compound	symmetry	theory	result
Co$_2$HfY$_2$	Immm, no. 71	r2SCAN meta-GGA	number of 4d electrons per yttrium atom in filled states 2.1; occupied Y 4d band center relative to the Fermi level -1.80 eV; number of 5d electrons per hafnium atom in filled states 3.1; occupied Hf 5d band center relative to the Fermi level -1.66 eV; number of 3d electrons per cobalt atom in filled states 7.9; occupied Co 3d band center relative to the Fermi level -1.78 eV
AlGaPd$_2$Ca$_2$	Ibam, no. 72	r2SCAN meta-GGA	number of 4d electrons per palladium atom in filled states 9.5; occupied Pd 4d band center relative to the Fermi level -3.50 eV; number of 4s electrons per gallium atom in filled states 1.3; occupied Ga 4s band center relative to the Fermi level -6.34 eV; number of 4p electrons per gallium atom in filled states 2.4; occupied Ga 4p band center relative to the Fermi level -3.02 eV
Os$_4$Pr$_3$Ge$_{13}$	Pm$\bar{3}$n, no. 223	r2SCAN meta-GGA	number of 5d electrons per praseodymium atom in filled states 2.2; occupied Pr 5d band center relative to the Fermi level -3.10 eV; number of 5d electrons per osmium atom in filled states 7.2; occupied Os 5d band center relative to the Fermi level -2.72 eV; number of 4s electrons per germanium atom in filled states 1.5; occupied Ge 4s band center relative to the Fermi level -8.49 eV
copper silver selenide	C2/m, no. 12	r2SCAN meta-GGA	number of 4d electrons per silver atom in filled states 9.9; occupied Ag 4d band center relative to the Fermi level -4.12 eV; number of 3d electrons per copper atom in filled states 9.7; occupied Cu 3d band center relative to the Fermi level -2.52 eV; number of 4p electrons per selenium atom in filled states 4.8; occupied Se 4p band center relative to the Fermi level -3.30 eV
Mg$_6$La$_2$Ge$_3$	P$\bar{6}$2m, no. 189	r2SCAN meta-GGA	number of 5d electrons per lanthanum atom in filled states 2.4; occupied La 5d band center relative to the Fermi level -2.04 eV; number of 4f electrons per lanthanum atom in filled states 0.2; occupied La 4f band center relative to the Fermi level -1.41 eV; number of 4s electrons per germanium atom in filled states 1.6; occupied Ge 4s band center relative to the Fermi level -8.64 eV
La$_3$Ge$_2$	P4/mbm, no. 127	r2SCAN meta-GGA	number of 5d electrons per lanthanum atom in filled states 2.1; occupied La 5d band center relative to the Fermi level -1.47 eV; number of 4f electrons per lanthanum atom in filled states 0.1; occupied La 4f band center relative to the Fermi level -1.15 eV; number of 4s electrons per germanium atom in filled states 1.4; occupied Ge 4s band center relative to the Fermi level -7.96 eV
La$_6$P$_5$S	C2/m, no. 12	r2SCAN+rVV10	number of 5d electrons per lanthanum atom in filled states 1.9; number of 4f electrons per lanthanum atom in filled states 0.2; occupied La 4f band center relative to the Fermi level -2.04 eV; number of 3p electrons per phosphorus atom in filled states 3.9; occupied P 3p band center relative to the Fermi level -2.23 eV; number of 3p electrons per sulfur atom in filled states 4.6
NaUBrCl4	C2/m	r2SCAN+U	number of 6d electrons per uranium atom in filled states 2.1; number of 5f electrons per uranium atom in filled states 2.7; occupied U 5f band centre relative to the VBM -0.78 eV; number of 4p electrons per bromine atom in filled states 5.2; occupied Br 4p band centre relative to the VBM -2.05 eV; number of 3p electrons per chlorine atom in filled states 5.4
GaCoGe	P4/nmm, no. 129	r2SCAN meta-GGA	number of 3d electrons per cobalt atom in filled states 8.0; occupied Co 3d band center relative to the Fermi level -1.97 eV; number of 4s electrons per gallium atom in filled states 1.1; occupied Ga 4s band center relative to the Fermi level -6.98 eV; number of 4p electrons per gallium atom in filled states 2.1; occupied Ga 4p band center relative to the Fermi level -4.63 eV
Rh$_2$RuV	P4/mmm, no. 123	r2SCAN meta-GGA	number of 3d electrons per vanadium atom in filled states 3.8; occupied V 3d band center relative to the Fermi level -2.24 eV; number of 4d electrons per ruthenium atom in filled states 7.2; occupied Ru 4d band center relative to the Fermi level -2.78 eV; number of 4d electrons per rhodium atom in filled states 8.2; occupied Rh 4d band center relative to the Fermi level -3.21 eV
IrKCl$_4$	C2/c, no. 15	r2SCAN+rVV10	number of 3p electrons per potassium atom in filled states 6.0; occupied K 3p band centre relative to the VBM -12.81 eV; number of 5d electrons per iridium atom in filled states 7.4; occupied Ir 5d band centre relative to the VBM -2.19 eV; number of 3p electrons per chlorine atom in filled states 5.4; occupied Cl 3p band centre relative to the VBM -3.22 eV
CrIn$_3$S$_6$	R3, no. 146	r2SCAN meta-GGA	number of 5s electrons per indium atom in filled states 0.9; occupied In 5s band centre relative to the VBM -5.84 eV; number of 5p electrons per indium atom in filled states 1.5; number of 3d electrons per chromium atom in filled states 4.6; occupied Cr 3d band centre relative to the VBM -1.83 eV; number of 3p electrons per sulfur atom in filled states 4.7
strontium zinc tantalate	P$\bar{3}$m1, no. 164	r2SCAN meta-GGA	number of 3d electrons per zinc atom in filled states 9.9; occupied Zn 3d band centre relative to the VBM -3.60 eV; number of 5d electrons per tantalum atom in filled states 2.4; occupied Ta 5d band centre relative to the VBM -3.73 eV; number of 2p electrons per oxygen atom in filled states 5.1; occupied O 2p band centre relative to the VBM -2.22 eV
CrMoSi$_4$	C2/m, no. 12	r2SCAN meta-GGA	number of 4d electrons per molybdenum atom in filled states 5.7; occupied Mo 4d band center relative to the Fermi level -3.13 eV; number of 3d electrons per chromium atom in filled states 5.6; occupied Cr 3d band center relative to the Fermi level -2.23 eV; number of 3p electrons per silicon atom in filled states 2.7; occupied Si 3p band center relative to the Fermi level -4.99 eV
MnCaLi$_3$N$_3$	R$\bar{3}$, no. 148	r2SCAN meta-GGA	number of 3d electrons per manganese atom in filled states 5.2; occupied Mn 3d band centre relative to the VBM -3.22 eV; number of 2p electrons per nitrogen atom in filled states 4.6; occupied N 2p band centre relative to the VBM -2.86 eV
AuYSrSi$_3$	Fmmm, no. 69	r2SCAN meta-GGA	number of 4d electrons per yttrium atom in filled states 2.1; occupied Y 4d band center relative to the Fermi level -2.49 eV; number of 5d electrons per gold atom in filled states 9.6; occupied Au 5d band center relative to the Fermi level -5.79 eV; number of 3p electrons per silicon atom in filled states 3.2; occupied Si 3p band center relative to the Fermi level -3.66 eV
CoCuRbBr$_5$	C2/c, no. 15	r2SCAN+U+rVV10	number of 4p electrons per bromine atom in filled states 5.5; occupied Br 4p band centre relative to the VBM -1.81 eV
Al$_4$Ag$_3$	I4mm, no. 107	r2SCAN meta-GGA	number of 4d electrons per silver atom in filled states 9.8; occupied Ag 4d band center relative to the Fermi level -5.62 eV; number of 3p electrons per aluminum atom in filled states 2.3; occupied Al 3p band center relative to the Fermi level -4.23 eV
RbPaI6	C2/m	r2SCAN+rVV10	number of 4p electrons per rubidium atom in filled states 6.0; occupied Rb 4p band centre relative to the VBM -10.65 eV; number of 6d electrons per protactinium atom in filled states 2.8; number of 5f electrons per protactinium atom in filled states 1.7; occupied Pa 5f band centre relative to the VBM -1.15 eV; number of 5p electrons per iodine atom in filled states 5.2
Sr3O2(PO4)	Cmc21	r2SCAN meta-GGA	number of 3p electrons per phosphorus atom in filled states 1.1; occupied P 3p band centre relative to the VBM -5.41 eV; number of 2p electrons per oxygen atom in filled states 5.1; occupied O 2p band centre relative to the VBM -2.29 eV
Ag$_5$Ba$_6$	Immm, no. 71	r2SCAN meta-GGA	number of 5p electrons per barium atom in filled states 6.0; occupied Ba 5p band center relative to the Fermi level -14.51 eV; number of 4d electrons per silver atom in filled states 9.9; occupied Ag 4d band center relative to the Fermi level -4.91 eV
Ir$_4$RhCo$_5$	P$\bar{1}$, no. 2	r2SCAN meta-GGA	number of 3d electrons per cobalt atom in filled states 7.6; occupied Co 3d band center relative to the Fermi level -3.06 eV; number of 4d electrons per rhodium atom in filled states 8.3; occupied Rh 4d band center relative to the Fermi level -3.03 eV; number of 5d electrons per iridium atom in filled states 8.0; occupied Ir 5d band center relative to the Fermi level -3.55 eV
Ca2MnSb2	Cmc21	r2SCAN+rVV10	number of 3d electrons per manganese atom in filled states 5.5; occupied Mn 3d band centre relative to the VBM -3.16 eV; number of 5s electrons per antimony atom in filled states 1.8; occupied Sb 5s band centre relative to the VBM -8.79 eV; number of 5p electrons per antimony atom in filled states 4.8; occupied Sb 5p band centre relative to the VBM -1.81 eV
InTc3O12	R3c	r2SCAN meta-GGA	number of 5s electrons per indium atom in filled states 0.4; occupied In 5s band centre relative to the VBM -5.41 eV; number of 5p electrons per indium atom in filled states 0.6; occupied In 5p band centre relative to the VBM -3.74 eV; number of 4d electrons per technetium atom in filled states 4.2; occupied Tc 4d band centre relative to the VBM -3.90 eV